First-principles data

I in place of one Ti atom 2.2 Å below the Ti(0001) surface was studied in RPBE on rescaled rev-vdW-DF2 geometries (remark: the same calculation in rev-vdW-DF2 missed its lab check on pure metals; magnetic, but relaxed without spin), where its substitution energy of I for Ti (I referenced to gas-phase HI minus ½ H₂, Ti to solid Ti) equals 1.66 eV.

wurtzite Al₀.₇₅Sc₀.₂₅N containing 8.33 at.% gadolinium relative to total cations (zero stress, single Al₃₂Sc₁₂Gd₄N₄₈ SQS, lowest-energy unconstrained switching path found, 48 f.u. reversed) was studied in r2SCAN+rVV10 (remark: not checked against measurements), where its ferroelectric switching energy barrier equals 65.5 meV per formula unit.